Computed values

amorphous Sn₀.₆₆W₀.₁₈Ge₀.₁₆O₂.₁₈ by r2SCAN+rVV10 (remark: a learned potential made the glass) → ion-clamped dielectric constant 3.81, relative permittivity ε_r (static) 11.9
amorphous Sb₀.₄₄S₀.₅₆ by r2SCAN+rVV10 (remark: a learned potential made the glass) → ion-clamped dielectric constant 9.23, relative permittivity ε_r (static) 25.4
amorphous Ti₀.₅₁Ta₀.₂₄Te₀.₂₅O₂.₁₂ by r2SCAN+rVV10 (remark: a learned potential made the glass) → ion-clamped dielectric constant 5.01, relative permittivity ε_r (static) 27.5
amorphous SiBOxNy (Si:B = 55:45, O:N = 45:55) by r2SCAN+rVV10 (remark: a learned potential made the glass) → ion-clamped dielectric constant 2.97, relative permittivity ε_r (static) 5.31
amorphous SiBCaOxNy (Si:B:Ca = 71:21:8, O:N = 80:20) by r2SCAN+rVV10 (remark: a learned potential made the glass) → ion-clamped dielectric constant 2.47, relative permittivity ε_r (static) 5.23
amorphous Ti₀.₃Ga₀.₂₉Ge₀.₂₁Si₀.₂O₁.₈₅₅ by r2SCAN+rVV10 (remark: a learned potential made the glass) → ion-clamped dielectric constant 3.39, relative permittivity ε_r (static) 10.3
amorphous Hf₀.₄₈Y₀.₂₆Al₀.₂Zr₀.₀₆O₁.₇₇ by r2SCAN+rVV10 (remark: a learned potential made the glass) → ion-clamped dielectric constant 3.99, relative permittivity ε_r (static) 17.8
amorphous Ge₀.₂₈Sb₀.₁₆Te₀.₂₉Se₀.₂₇ by r2SCAN+rVV10 (remark: a learned potential made the glass) → ion-clamped dielectric constant 14.4, relative permittivity ε_r (static) 28.3